Calculations on Hf(SeO3)2 (space group Pa-3) with DFT-HSE06 yield a calculated energy band gap of 5.97 eV. With DFT-r2SCAN, we obtain for Ti4CuO2 (space group Cmcm, #63) a calculated energy band gap of 0.00 eV.